| Compound | Symmetry | Case | Functional | Remark | Result |
|---|---|---|---|---|---|
| p(2×2)-O on Ru(0001) at a quarter monolayer in hcp hollows | - | band of the rock of CH3 bonded to N (the highest in wavenumber of 3 such; one mode per cell) at the reacting site after the step SiMe3(NMe2) → SiMe3* + NMe2*, A_cell = 1.0 nm² | r²SCAN+rVV10 | the product may have lower forms | proportion of the band due to the named motion 76 % |
| GaAs | F-43m | Fe on Ga's site at the Ga core of the Lomer edge dislocation, Burgers vector 1/2⟨110⟩, line along ⟨110⟩, glide plane (001), core structure: 5/7 ring, one defect per 16.0 Å of line | r2SCAN | not checked against measurements; includes the potential of a charged line, which depends on the cell; the crystal between the cell's cores is strongly sheared | charge transition level ε(+1/0) at the dislocation core, relative to the bulk VBM 0.29 eV |
| pristine m-HfO2(-111) surface | - | band of the rock of CH3 bonded to Si (mixed with the antisymmetric Si-C stretch of CH3 bonded to Si; the 2nd highest in wavenumber of 3 such; 2 modes per cell) at the reacting site after the step SiMe3Cl → SiMe3* + Cl*, A_cell = 1.3 nm² | rev-vdW-DF2 | not checked against measurements; the product may have lower forms | IR intensity per cell with the field normal to the surface 0.5 km/mol |
| Si(NHSiH3)(NH2)2-NHSiH3 + NH4⁺/HF2⁻ reaction in water (Si–N cleavage, silicon nitride cluster model) | - | 3 more waters included explicitly, 1 mol dm⁻³ etchant with its components already associated, proceeds associatively | r²SCAN-D4/SMD//B3LYP-D4 | this method missed its lab check; probably overstates the barrier, as another protonated group would leave first; ωB97M-V's Si-N barriers are far below those from measured etch rates | activation free energy at 25 °C (largest rise from the reactants or any earlier minimum) 47.3 kJ/mol; log₁₀(k_TST/s⁻¹) per bond (25 °C, [preassociated etchant] = 1 M) 4.5 |
| B at the Σ13(431)[-111] symmetric tilt GB in bcc W | - | interstitial site, solute coverage 0.98 atoms/nm² | r2SCAN | - | shortest B-W contact 2.23 Å; QTAIM (Bader) atomic charge of the B solute -1.06 e; increase in normal expansion over the pure, solute-free grain boundary 0.03 Å |
| amorphous LaAlO3 | - | one Ar atom | r²SCAN on r²SCAN+rVV10 geometries | not checked against measurements; a learned potential made the glass; in some cells one of the path's saddles is unconfirmed, so the barrier may be too low | overall permeation barrier along the optimal minimum-energy path (MEP) through the glass, referenced to the isolated gas species (5-cell median) 3.61 eV |
| 2H-WSe2 | P6_3/mmc | pair made of Se-site Cl and W-site Mo (ClSe–MoW), 2H, expt. lattice constants, q = +1, Cs defect symmetry | HSE06 | - | average distance between the defect Cl atom and 2 neighboring W atoms 2.447 Å |
| reaction Ir(CO)* → Ir* + CO* on Al/Ir-terminated IrAl(110) precovered with 6.8 Al(CH3) per nm² | - | lateral cell area: 1.02 nm² | r²SCAN+rVV10//rev-vdW-DF2 | the same calculation in rev-vdW-DF2 missed its lab check on clean surfaces' barriers; the layer rearranges into a higher form than its reference, and a lower one may exist; the barrier may be too high, as the path starts above the reactants' lowest state | reverse activation barrier from the separately adsorbed products 0.84 eV |
| non-crystalline Hf2Si2O5N2 | - | reaction Si-O + NH3 → Si-NH2 + H-O of one molecule with one Si-O bond, at one 1.61 Å bond picked for a low product, with the attacked Si bonded to 3 O and 1 N, and the leaving O to 1 Si and 1 Hf at an angle of 97° to the bond | PBE0-D3(BJ) on r²SCAN+rVV10 geometries | barely checked against measurements; a learned potential made the glass; other bonds change too; probably about 0.2 eV too low, to judge by coupled cluster on molecules; the search is unsure in glasses with a metal; the highest of 2 saddles; includes the molecule's move from another atom, where it may react more easily | ETS − E(lowest state of the molecule beside the bond) 1.51 eV |
| Be_Pd in a-Pd80Si20 | - | averaged over sites | PBEsol on r²SCAN geometries | not checked against measurements; a learned potential made the glass | formation energy of the substitutional atom, bulk Be and Pd references 0.05 eV |
| bilayer of GaSe-type Ga2SSe (S-Ga-Ga-Se from the bottom) on GaS in AbbA AbbA stacking | - | sites labeled bottom to top, uppercase for anions and lowercase for cations, strained to the same lattice parameter | r²SCAN+rVV10 | not checked against measurements | stacking energy relative to AbbA BccB 66.38 meV per unit cell; vertical separation between the closest atomic planes of neighboring layers 3.830 Å; Δφ (electrostatic potential in vacuum, above minus below) 214.8 mV |
| ordered Hf0.5Zr0.5O2 | Pc | pair made of Zr-site Y and Zr-site Y (YZr–YZr), polar orthorhombic phase, Hf and Zr in alternate (001) planes, charge -1, spin 1/2, about C1 symmetry, nucleus: Hf with 7 O at 2.05 to 2.21 Å, 2.17 Å from the atom with the most spin | r²SCAN on HSE06 geometries | this charge is never the stable one; the isotropic part lacks core polarization | A_iso(¹⁷⁷Hf) -18.5 MHz; axial part (A∥ − A_iso)/2 of the ¹⁷⁷Hf hyperfine tensor 0.56 MHz |
| SiH3 adsorbate on Co/Si-terminated CoSi(100) with a preadsorbed Me-amd density of 3.2 nm⁻² | - | 1.56 nm² cell, Me-amd: N,N'-dimethylacetamidinate | optB88-vdW//rev-vdW-DF2 | the same calculation in rev-vdW-DF2 missed its lab check on clean surfaces; the layer has a lower arrangement that the search missed; the clean surface's cell may differ in width | change in E_ads with respect to the pristine surface (positive = less strongly bound) 0.23 eV |
| amorphous indium gallium oxide with an atomic In:Ga ratio of 1:1 | - | O atom (bonded to 2 In and 1 Ga at 1.86 to 2.20 Å), defect-free, melt-quenched sample 7 | LAK on r²SCAN geometries | such values missed their lab check; a learned potential made the glass | nuclear quadrupole coupling constant C_Q of ¹⁷O 4.94 MHz |
| reaction H2* + Cl* → HCl* + H* on Si-terminated NiSi2(111) precovered with 9.5 Cl per nm² | - | lateral cell area: 1.15 nm² | RPBE//rev-vdW-DF2 | not checked against measurements; the surface itself rearranges | reaction energy for separately adsorbed reactants and products -0.53 eV |
| dimerized Si0.5Ge0.5(100)-(2×1) with all dimer atoms singly capped by hydrogen | - | etch step F2(g) → F (on the site's neighbour Si) + F (on the site's own Si), with the surface's Si-Si (the named bond) parted (the first reaction of F2 near the Si-Si back bond of (*GeH)(*Si)2SiH), near the site: one Si that starts bonded to Si at 2.35, Si at 2.36, Si at 2.40 and Ge at 2.41 Å, 1.22 nm² cell | r²SCAN+rVV10 | this method missed its lab check on barriers; another bond may react more easily; no saddle was found; one random arrangement of the alloy | Ea from the start of the path 0.00 eV |